B₂H₆ on freestanding 1L-WSe₂, molecular adsorption, coverage 0.66 nm⁻² by r2SCAN+rVV10 -> net Bader charge on the adsorbate -0.02 e, vacuum level shift on adsorption 0.00 eV
elementary step N₂O* → N₂* + O* on CO-covered Ir(111) with 7.8 preadsorbed CO per nm², in-plane cell area 1.03 nm² by optB88-vdW//rev-vdW-DF2 (remark: not checked against measurements; the layer rearranges into a higher form than its reference, and a lower one may exist) -> reaction energy (each species adsorbed separately) -2.08 eV
SiH₃SiH₂SiH₂ adsorbed on an IrSi(011) slab (axes b < a < c), Si-terminated and precovered with 5.1 F per nm², in-plane cell area 1.57 nm² by rev-vdW-DF2 (remark: this method missed its lab check on clean surfaces; an adsorbate has partly split; an adsorbed state may be short-lived) -> change in adsorption energy from the clean surface (positive if weaker) 0.61 eV
monoclinic As₂Se₃ [P2₁/c], calcium substituting for arsenic, 4e Wyckoff site, 3 Se neighbours, mean distance 2.42 Å by r2SCAN+rVV10 with HSE06 band edges (remark: a charge may not be stable; this method missed its lab check) -> transition level above valence band (+3/+1) 0.05 eV, transition level below conduction band (+3/+1) 1.94 eV, transition level above valence band (+1/-1) 0.76 eV, transition level below conduction band (+1/-1) 1.24 eV
atomic I adsorbed on Ni-terminated δ-Ni2Si(100) (axes b < a < c) precovered with 22.9 Ni per nm², in-plane cell area 1.05 nm² by rev-vdW-DF2 -> net Bader charge on the adsorbate -0.13 e, work function change on adsorption -0.20 eV, highest harmonic wavenumber of the adsorbate 92 cm-1
clean Mo(110), ordered monolayer of the sulfonic acid C10H5F17O3S (R-SO3H → RSO3* + ½ H2, R = 1H,1H,2H,2H-perfluorodecyl), molecular coverage 2.38 nm⁻², 1 per periodic cell by r2SCAN+rVV10 on rev-vdW-DF2 geometries (remark: this kind of calculation missed its lab check; such changes were mostly too negative) -> change in work function on coating -1.46 eV
the aqueous cleavage of the Si-N bond of Si(CH3)(NH2)2-NHSiH3 (a cluster model of SiCN) by HF2⁻ with NH4⁺, 3 further explicit waters, etchant at 1 mol/L, its parts already together, an alternative to the lowest path found, associative path by r2SCAN-D4/SMD//B3LYP-D4 (remark: this method missed its lab check; ωB97M-V's Si-N barriers are far below those from measured etch rates) -> Gibbs energy barrier at 25 °C (largest rise from the reactants or any minimum reached first) 47.3 kJ/mol
V_Ga-H complex near the interface of SiO₂ on polar GaN faces, 3.3 Å deep in GaN, interface 1, Ga-face (0001) GaN/SiO₂ by DFT-HSE06 (remark: one site in one model; the defect moves or rebonds away from this site) -> net spin moment (charge state +3) 1 μB, length of the H atom's shortest bond, to N (charge state +3) 1.029 Å, intrinsic atomic orbital (IAO) charge of the H atom (charge state +3) 0.29 e, largest Hirshfeld spin of one atom, on N (charge state +3) 0.51 μB